Calculated properties

orthorhombic SiSSe (Ima2), under 4 GPa | evGW@r2SCAN | calculated band gap: 3.61 eV
tetragonal Cu2MgGeTe4 (I-4) | PBEsol0 (remark: doubtful) | calculated band gap: 1.40 eV
Zr2Ti2Se3S5 (Cm) | HSEsol (remark: doubtful: the cells may differ in a second way, such as a distortion that only some of them made, so their differences needn't come from the stated change) | calculated band gap: 0.68 eV
Mo2NiB2 (Immm) | optPBE-vdW | calculated band gap: 0.00 eV [observed: band gap = 0 eV (metallic, no gap)]
V4AuC2S (P-6m2) | r2SCAN+D3(BJ) | calculated band gap: 0.00 eV
orthorhombic PTaO4 (Amm2) | HSE | calculated band gap: 2.75 eV
trigonal NaSrInF6 (P312), under 7.5 GPa | HSEsol | calculated band gap: 7.91 eV
tetragonal ordered InP0.2As0.8 (I-4m2) | r2SCANh | calculated band gap: 0.63 eV